Simulation summary

SrSc$_2$Te$_4$ in Cmcm; r²SCAN+rVV10; mean Bader charge on strontium atoms: 1.48 e; mean Bader charge on scandium atoms: 1.70 e; mean Bader charge on tellurium atoms: -1.22 e
Mg$_{14}$NiAlO$_{16}$ in Pmmm; r²SCAN+U shifted to the HSE06 gap; computed onset–gap separation (E$_{onset}$ − E$_{gap}$): 2.28 eV; lowest photon energy with direct absorption coefficient α$_{dir}$ ≥ 10 μm⁻¹: 6.50 eV; 589 nm absorption coefficient due to k-conserving transitions: 0.00 per μm; ideal solar conversion efficiency of a 0.5 micron thick PV cell without phonon-assisted absorption: 1.0 %
SrAgSn$_3$ in I4mm; r2SCAN; atomic volume: 28.1 Å³ per atom
orthorhombic PbCl$_2$; r²SCAN+rVV10 shifted to the HSE06 gap; RI at 589 nm (along a): 2.24; refractive index n along [010] at λ = 589 nm: 2.27; real part of the refractive index for E ∥ c at 589 nm: 2.25 [lab value: refractive index 2.217 (293 K), refractive index 2.22 (at 589 nm)]
Bi$_2$Ga$_2$Cr$_2$O$_9$ in Pbam; HSE06; computed minimum direct band gap: 3.14 eV; computed band gap with SOC: 2.97 eV
Ga$_2$Sn in P6$_3$/mmc; r2SCAN; average QTAIM atomic volume of Ga: 18.8 Å³; average QTAIM atomic volume of Sn: 25.6 Å³
Sc$_2$Rh$_5$SnGe$_2$ in P4/mbm; r2SCAN; optical dielectric constant (real part, 633 nm): 6.7; Im(ε) at 633 nm: 18
Ca$_2$RhZn$_3$ in P6$_3$/mmc; r2SCAN; Im ε$_{inter}$ at ħω = 3 eV: 9.2; Im ε$_{inter}$ at ħω = 5 eV: 3.9
La$_2$Cu$_5$Zn in Cmcm; r2SCAN; L* value: 80; color coordinate a*: 5; b* (CIELAB color): 5; CIELAB chroma C*: 7
Ni$_3$In$_2$Sn in P6/mmm; r2SCAN; enthalpy of formation: -0.22 eV atom⁻¹
Ca$_3$BiP in C2/c; r²SCAN+rVV10; average QTAIM atomic volume of Ca: 16.3 Å³; average QTAIM atomic volume of Bi: 65.9 Å³; average QTAIM atomic volume of P: 41.5 Å³
CaAu9Al2 in I41/amd; r2SCAN; Im ε$_{inter}$ at ħω = 3 eV: 5.0; Im ε$_{inter}$ at ħω = 5 eV: 5.1
Na$_2$RaSnS$_4$ in I$\bar{4}$2m; r²SCAN+rVV10 shifted to the HSE06 gap; refractive index in the long-wavelength limit: 2.09; electronic contribution to the dielectric constant: 4.39; refractive index at a wavelength of 589 nm: 2.18; birefringence Δn at long wavelengths: 0.004; Δn(589 nm): 0.005; Abbe number (ν$_d$): 17
Tl$_2$Co(H$_2$P$_2$O$_7$)$_2$·2H$_2$O in P$\bar{1}$; r²SCAN+U; elastic tensor component C$_{24}$: 3.1 GPa; elastic tensor component C$_{25}$: 2.2 GPa; elastic tensor component C$_{26}$: -1.9 GPa; elastic tensor component C$_{34}$: 5.3 GPa; elastic tensor component C$_{35}$: 3.5 GPa; elastic tensor component C$_{36}$: 0.3 GPa
AgAu$_3$Ga$_2$ in C2/c; r2SCAN; shortest Au–Ga bond length: 2.57 angstrom; shortest Ag–Au bond length: 2.89 angstrom
Cs$_4$RbU$_3$O$_{12}$ in Im$\bar{3}$m; r2SCAN; U 6d projected DOS at the Fermi level (states/eV per U atom): 0.019; U 5f projected DOS at the Fermi level (states/eV per U atom): 0.28; O 2p projected DOS at the Fermi level (states/eV per O atom): 0.73